Calculated properties

| formula | space group | system | theory | remark | result |
|---|---|---|---|---|---|
| an isolated pair of neutral Re and Os atoms | - | lowest electronic state found, relative to the separate atoms | scalar-relativistic ωB97M-V | not checked against measurements; lacks spin-orbit coupling, which matters here | interaction energy at a separation of 1.8 Å 0.503 eV; interaction energy at a separation of 2 Å -1.397 eV |
| H-terminated Ge(001)-(2×1) | - | reaction Si2H6(g) + H* → SiH3* + SiH4(g) (exchange with a surface group; the molecule's Si atom gives one of its own H atoms to the leaving group, and takes the surface's) at a surface Sn atom next to Ge, 2.56 nm² simulation cell | ωB97M-V//r2SCAN+rVV10 | not checked against measurements | binding energy before reaction (negative if bound) -0.47 eV; E_rxn (separated products vs. separated reactants) -0.51 eV; reaction energy from separated reactants to adsorbed products, before desorption -0.75 eV; energy needed to release the adsorbed product into the gas phase 0.25 eV |
| tantalum mononitride | P6̄m2 | cleavage fracture on a (101̄0) plane decorated with S_N substitutional defects, WC-type lattice, S density 2.95 nm⁻² or 1 in 4 primitive plane cells, charge-neutral cell, cut between atomic layers 1.70 Å apart, exposing N on one side and Ta on the other | RPBE on rescaled r2SCAN geometries | not checked against measurements; may be of another magnetic state; the clean faces are a reconstruction, which may need heat to form | change in relaxed ideal work of fracture per S atom (energy at the new surface minus that in the bulk, negative if embrittling) -3.29 eV; relative change in relaxed cleavage energy compared with the pristine crystal -52.4 %; relaxed W_sep (total for the two surfaces) 1.388 J/m2 |
| aluminum arsenide | - | V_As center, M_tot = 0 μ_B at q = +1, M_tot = 1 μ_B at q = 0 | r²SCAN | one charge is never the lowest (negative U); such values missed their lab check | Franck–Condon energy EFC in final charge state +1, from the ground-state geometry of initial charge state 0 0.55 eV; Huang–Rhys factor in charge state +1, starting from the geometry of charge state 0 37; effective harmonic phonon energy of the q = +1 potential energy curve in the +1/0 configuration coordinate diagram 14 meV; Franck–Condon energy EFC in final charge state 0, from the ground-state geometry of initial charge state +1 0.47 eV; Huang–Rhys factor in charge state 0, starting from the geometry of charge state +1 32; effective harmonic phonon energy of the q = 0 potential energy curve in the +1/0 configuration coordinate diagram 14 meV |
| the aqueous cleavage of the Ge-Si bond of GeH3-SiH3 (a cluster model of SiGe) by HF with H3O⁺ | - | 3 further explicit waters, etchant at 1 mol/L, its parts already together, direct path with no adduct | PBE0-D3(BJ)/SMD//B3LYP-D4 | this method missed its lab check; the change with temperature is unreliable; ωB97M-V's barriers for Ge and SiGe are far above those from measured etch rates | lg(k/s⁻¹) per bond from Eyring theory at 80 °C and c(preassociated etchant) = 1 mol/L -16.0 |
| amorphous In-Ga-Zn oxide (In:Ga:Zn = 1:4:1) | - | O atom (neighbours Ga at 1.85 Å (which has 4 O), Ga at 1.95 Å (5 O), In at 2.10 Å (5 O); 2.66 Å from the defect) at an O vacancy (charge 0; the missing O was bonded to 3 In and 1 Ga; nearest metals Ga at 1.6 Å, In at 1.8 Å, In at 2.6 Å, In at 2.7 Å and Ga at 3.2 Å) | r²SCAN | not checked against measurements; a learned potential made the glass; with the core hole its sign may differ | O 1s binding energy shift in the initial-state approximation, relative to the O mean in the pristine film 0.27 eV; ΔEB(O 1s, initial state) with respect to the same site in the defect-free cell 0.55 eV |
| WH₂Cl₃ + H₂ → WH₃Cl₂ + HCl (gas-phase protonolysis) | - | - | transition-state theory with Eckart tunneling on PBE0-D3(BJ)//ωB97X-D3(BJ) | the same calculation in ωB97M-V missed its lab check on rates; a structure keeps a stray imaginary mode; strong spin-orbit coupling is left out | decadic logarithm of the reaction rate constant in cm³ per molecule per second at 100 °C in the high-pressure limit -25.1; decadic logarithm of the reaction rate constant in cm³ per molecule per second at 200 °C in the high-pressure limit -22.5; decadic logarithm of the reaction rate constant in cm³ per molecule per second at 300 °C in the high-pressure limit -20.7; decadic logarithm of the reaction rate constant in cm³ per molecule per second at 400 °C in the high-pressure limit -19.5 |
| CuInP₂S₆-type monolayer of CuScP₂Se₆ | - | energy minimum from a 2 × 1 cell search, on the polar lattice, sym. P21 | r2SCAN+rVV10 | not checked against measurements; only roughly relaxed, and may have returned to the polar or another known form | ΔE relative to the polar state -125.00 meV per 10-atom cell; magnitude of the potential step across it 0.00 V; thickness from atomic positions (z_max − z_min) 3.88 Å |
| otherwise H-passivated Si(001)-(2×1) surface | - | band of the antisymmetric Si-H stretch of SiH3 bonded to Si (2 modes per cell) at the reacting site after the step SiH3Cl(g) → SiH3* + Cl* (at the two atoms of one dimer (bare Si and bare Si)), slab model with a cell area of 2.4 nm² | r2SCAN+rVV10 | the product may have lower forms | average length of the bonds undergoing the stretching vibration 1.485 Å; axial component of the bond's Cartesian interatomic force constant 16.7 eV/Å² |
| CH₂CCHCCH adsorbed on the ScSi (010) face terminated by scandium and silicon (c axis shortest, b axis longest) | - | - | optB88-vdW//rev-vdW-DF2 | the same calculation in rev-vdW-DF2 missed its lab check | ΔE_ads (negative for stable adsorption) -3.62 eV; formation energy relative to CH₄(g) and H₂(g) 5.62 eV |
| indium gallium oxide (amorphous, 1 In per 1 Ga) | - | O atom (neighbours Ga at 1.84 Å (which has 4 O), Ga at 1.85 Å (4 O), In at 2.20 Å (6 O)), undefected host, quenched structure no. 6, broadening width 1 eV, energies corrected to reproduce the experimental peak in ZnO | r2SCAN with a full core hole | not checked against measurements; a learned potential made the glass | oxygen K-edge photoabsorption cross section at peak 1 of 4 1.00 Mb; O K-edge XAS peak cross-section (peak 2 of 4) 0.95 Mb; σ_abs at the 3rd of 4 O K-edge peaks 1.04 Mb; O K-edge XAS intensity at the top of peak 4 of 4 (as a cross section) 0.38 Mb |
| bare AlN(10-10) | - | ordered monolayer of the carboxylic acid C13H10O2 (R-COOH → RCOO* + H*, R = biphenyl-4-yl, H* on a surface anion) | optB88-vdW on rev-vdW-DF2 geometries | not checked against measurements; a small difference, which magnifies errors | energy change per molecule added on taking the packing density from 2.59 to 3.24 per nm² (negative if energy is released) -6.2 eV; energy change per molecule added on taking the packing density from 3.24 to 4.32 per nm² (negative if energy is released) -3.6 eV |
| the reaction Ti(N(CH3)2)2Cl* → Ti(N(CH3)2)2* + Cl* on Si/Ti-terminated Ti5Si3(0001) | - | - | RPBE//rev-vdW-DF2 | the program warned about an electronic state | activation energy from the adsorbed reactant 0.56 eV |
| aqueous [Ge(C2O4)3]²⁻ | - | octahedral, singlet, ligand bound by 6 carboxyl O; ligand, in any protonation state: oxalate | B3LYP-D4/C-PCM with no outer waters | - | germanium–carboxyl oxygen bond length 1.905 Å |
| SiC | F-43m | Sc on Si's site at the Si core of the Lomer edge dislocation, Burgers vector 1/2⟨110⟩, line along ⟨110⟩, glide plane (001), core structure: 5/7 ring, one defect per 12.3 Å of line | r²SCAN | not checked against measurements; the crystal between the cell's cores is strongly sheared | charge transition level ε(0/-1) in the bulk, relative to the VBM 0.31 eV |
| Si₀.₅Ge₀.₅(100)-(2×1) slab with every dimer atom bonded to a single Cl | - | etch step (*Si)SiCl3 + H(g) → *Si• + SiHCl3(g) (H• breaking the last Si-Si back bond; once the site has reacted with 2 Cl2), starting bonds around one Si of the site, in Å: r(Si–Cl) = 2.05, 2.06 and 2.06, r(Si–Si) = 2.46, lateral cell area 1.22 nm² | HSE06-D3(BJ)//r2SCAN+rVV10 | not checked against measurements; includes the strain of a crowded layer; one random arrangement of the alloy | initial-state adsorption energy E_ads (negative values indicate binding) -0.02 eV; reaction energy at infinite separation of both reactants and products -3.00 eV; reaction energy from the separated reactants to the adsorbed products, before desorption -3.39 eV; energy of the desorbed gaseous product relative to its adsorbed state 0.39 eV |